Formula; Space group; System; Functional; Remark; Energy of substitution [eV]
hexagonal V3S4; P63/m; P dopant on a S site (4-fold site), 1 in 16; optB88-vdW; doubtful: it includes the strain energy of another functional's geometry; 1.5
monoclinic Sn2Mo2S7Te; Cm; Nb dopant on a Mo site, 1 in 6; HSE; -; -1.3